Computed values

PBE+D3(BJ) predicts that Hf4Se3Te5 [P3m1] has a cell length a of 3.810 Å and a cell parameter along the c axis of 25.78 Å.
DFT-PBEsol predicts that a neutral Sb-on-Ni antisite in NiSbSe4 [P2/m, no. 10] (24-atom supercell, elemental reference states) has a formation energy E_f of 0.83 eV.
PET-OMat-S (machine-learned potential) gives a Lu substitutional on La in LaY3Se4 [Pm-3m, no. 221] (1/4 substitution) a substitution energy of 0.33 eV.
PBE+D3 predicts that a P substitutional on Si (next to 1 C) in GeSi3C3Sn [P3m1, no. 156] (1/12 substitution) has a D(E) averaged from about 0.4 eV below to about 0.4 eV above EF of 0.175 states/eV per atom.
revPBE predicts that the (110) surface plane of MgNi2Sn [Fm-3m, no. 225] (t_film = 6.6 Å) (remark: doubtful: it includes the strain energy of another functional's geometry) has a surface energy per unit area of 0.92 J/m2.
PET-OMat-S (machine-learned potential) predicts that the (100) surface of Mn2RuPtP2 [Pmn21] (7.3 Å film) has a surface energy per unit area of 1.31 J/m2.
PBEsol+D3(BJ) predicts that a Si substitutional on Ga (next to 1 In, 2 S and 1 Se) in In2Ga4Se3S3 [Cm, no. 8] (8.33% Si-doped) has a calculated largest gap near EF of 0.710 eV and a calculated ε(lowest unoccupied) − ε(highest occupied) of 0.000 eV.
DFT-PBEsol gives the (100) surface plane of PtNiGe2 [Pmn21, no. 31] (t_film = 3.6 Å) a D(E) averaged from about 0.4 eV below to about 0.4 eV above EF of 0.515 states/eV per atom.
vdW-DF-C09 predicts that the (001) surface plane of NiAu [C2/m, no. 12] (t_film = 17.1 Å) has a D(E) averaged from about 0.2 eV below to about 0.2 eV above EF of 1.277 states/eV per atom, an electron spin polarization in an energy window around EF of -61.74 % and a maximum local spin moment of 0.524 μB.
DFT-PBEsol gives O substituting for N in Cu2NF [P-4m2] (1 in 8) a cell length a of 2.890 Å, a cell parameter along the c axis of 5.526 Å, an average distance from the dopant site to its 4 nearest neighbors of 1.913 Å and a ΔV_atom/V_atom of 0.681 %.
DFT (LDA) gives a two-dimensional structure of SrHfTe6 [Amm2, no. 38] (2L) a D(E) averaged from about 0.2 eV below to about 0.2 eV above EF of 0.387 states/eV per atom.
DFT-PBEsol predicts that MoP [P63/mmc] has a cell length a of 3.204 Å and a cell parameter along the c axis of 12.74 Å.
HSE06@PBE gives the (11-20) surface of YTeCl [P63mc] (6.4 Å film) an ionisation energy of 5.43 eV.
DFT-PBE predicts that the (100) surface of Ga3PAsSb [Imm2] (6.0 Å film) has a surface energy per unit area of 0.57 J/m2.
DFT-PBE predicts that Zr2V3Zn [R-3m] has a mass density of 6.636 g/cc, a mean NN distance of 2.715 Å, a cell length a of 5.092 Å, a cell parameter along the c axis of 13.40 Å, a mean interatomic distance between vanadium and its 6 nearest neighbouring atoms of 2.588 Å and a mean interatomic distance between zinc and its 6 nearest neighbouring atoms of 2.673 Å.
r2SCAN+D3(BJ) predicts that a two-dimensional structure of ordered Bi2S1.5Se1.5 [C2/m, no. 12] (2L) has an electron affinity of 5.13 eV.